Computed values

## α-cristobalite SiO2(101) surface with 4.9 single silanol groups per nm², surface O atom (bonded to H and Si, and to Zr of the adsorbate; level with the adsorbate-free surface's top heavy atom) beside the adsorbed product of the step O-Zr(NEtMe)3* + H2O → O-Zr(NEtMe)2(OH)* + HNEtMe (earlier: Zr(NEtMe)4 binds at O-H and loses NEtMe as HNEtMe), coverage 0.61 × 10¹⁴ cm⁻²
r2SCAN+rVV10 results
remark: the product may have lower forms
O–H bond length: 0.97 angstrom
O–Si bond length: 1.65 angstrom
O–Zr bond length to the adsorbate: 2.58 angstrom

## Si(100)-(2×1), with one OH and one H on each dimer, and every OH on the same side of the row, surface O atom (bonded to H and Si, and to Al of the adsorbate; 0.1 Å above the adsorbate-free surface's top heavy atom) beside reacted AlMe3 (split into C2H7AlO (with OH from the slab, on O) and CH3 (on Si)), coverage 0.85 per nm²
r2SCAN+rVV10 results
remark: other products may be lower
O–H bond length: 0.96 angstrom
O–Si bond length: 1.75 angstrom
O–Al bond length to the adsorbate: 1.93 angstrom

## hydroxylated (-111) face of monoclinic-phase HfO2 bearing 2.3 terminal and 2.3 bridging OH groups per square nanometer, surface O atom (bonded to H, and to C of the adsorbate; 2.1 Å above the adsorbate-free surface's top heavy atom) beside reacted CO2 (turned into CHO3 (with OH from the slab, on Hf)), coverage 0.76 × 10¹⁴ cm⁻²
r2SCAN+rVV10 results
remark: other products may be lower
O–H bond length: 0.97 angstrom
O–C bond length to the adsorbate: 1.34 angstrom

## amorphous InGaZnO4 with 6.9 OH per nm², surface O atom (bonded to H and Ga, and to Zr of the adsorbate; donating an H bond to O; 1.1 Å below the adsorbate-free surface's top heavy atom) beside intact adsorbed ZrCp(NMe2)3, coverage 0.86 per nm²
r2SCAN+rVV10 results
remark: one small patch, and a learned potential made the glass; the surface is metastable, as it has a lower form; at best metastable, as a reacted form is lower
O–H bond length: 0.97 angstrom
O–Ga bond length: 1.94 angstrom
O–Zr bond length to the adsorbate: 2.12 angstrom
H···O hydrogen-bond length (as donor): 2.29 angstrom

## amorphous Al2O3 with 7.2 OH per nm², O atom (bonded to H and C, and to Al of the surface) of intact adsorbed MeOH, coverage 0.90 per nm²
r2SCAN+rVV10 results
remark: one small patch, and a learned potential made the glass; the surface is metastable, as it has a lower form
O–H bond length: 0.97 angstrom
O–C bond length: 1.45 angstrom
O–Al bond length to the surface: 1.98 angstrom
vertical distance above the highest heavy atom of the adsorbate-free surface: -0.1 angstrom

## clean m-ZrO2(-111), surface O atom (bonded to H and 2 Zr; 0.1 Å above the adsorbate-free surface's top heavy atom) beside reacted H2O2 (split into HO2 (on Zr) and H (on O)), coverage 0.75 × 10¹⁴ cm⁻²
r2SCAN+rVV10 results
remark: other products may be lower
O–H bond length: 0.96 angstrom
O-Zr bond length (min): 2.18 angstrom
max. O-Zr bond distance: 2.19 angstrom